First-principles data

[r2SCAN+rVV10] initially bare rutile SnO2(110), after replacing 1.6 O per nm² by 2 F each, 1.29 nm² cell (remark: from a provisional projection; sensitive to the slab's thickness): mean ICOHP per F-Sn bond, added F with 2 Sn neighbors = -3.64 eV, ⟨ICOBI⟩(F–Sn), added F, CN_Sn = 2 = 0.33